vdW-DF3-opt2 predicts that In3Se11W4 (#147) has a magnetic moment of 0.00 μB/atom.

r²SCAN predicts that As16In14LiMgMn (#5) has an E_form of -0.40 eV/atom.

r²SCAN+rVV10 predicts that BaLa3SbTe3 (P63mc) has an E_form of -1.81 eV/atom.

r²SCAN gives N4Re2Zn (#194) (elements: metals) an energy cost of the most favourable interchange of two atoms of different species of 7.13 eV.

r²SCAN predicts that Pd27Sn25Zr26 (#146) (remark: the magnetic order is undecided) has a maximum local magnetic moment of 0.12 μ_B, a magnetization of 0.01 T and a magnitude of the spin polarisation P at the Fermi energy of 95 %.

r²SCAN predicts that Ge8Ru15Ti9 (#216) has a compression modulus of 239 GPa.

r²SCAN predicts that MnO4ScV (#91) has a compression modulus of 168 GPa.

r²SCAN+D4 predicts that La4O4Te (#139) has a layer exfoliation energy of 67.7 meV/Å^2 and an exfoliation energy per unit area without the van der Waals term of 61.5 meV/Å^2.